First-principles data

Q: What does rev-vdW-DF2 give for Mo(PF₃)₄ adsorbed on the Mo (110) facet?
A: The shortest bond from adsorbate Mo to surface Mo is 2.52 Å, the shortest bond from adsorbate P to surface Mo is 2.32 Å, the shortest bond from adsorbate F to surface Mo is 2.32 Å, the longest Mo-P bond length within the adsorbate is 3.10 Å and the longest F-P bond length within the adsorbate is 1.71 Å.

Task: estimate the rev-vdW-DF2 result for surface-bound MoNCl₂ on (001)-oriented, Mo/N-terminated beta-phase Mo₂N.
Answer: shortest bond from adsorbate Mo to surface Mo 2.73 Å, shortest bond from adsorbate Cl to surface Mo 2.51 Å, shortest bond from adsorbate N to surface Mo 2.05 Å, Mo-Cl bond length within the adsorbate 2.40 Å and Mo-N bond length within the adsorbate 1.72 Å